DFT results

According to PBEsol on r2SCAN+rVV10 geometries, a freestanding (001)-oriented brookite (Pbca) TiO<sub>2</sub> film 6 cation layers thick (orientation given for a 9.2 × 5.4 × 5.1 Å bulk cell, top and bottom each with 1 × (O exchanged for 2 Cl) per 50 Å²) (remark: not checked against measurements; these methods wrongly put other TiO2 phases below rutile) has an energy relative to the bulk rutile (P42/mnm) phase and free HCl and H<sub>2</sub>O at 0 K of 97.2 meV per cation and an E<sub>bulk</sub>(parent crystal) − E<sub>bulk</sub>(rutile, P42/mnm) of -41.9 meV per cation.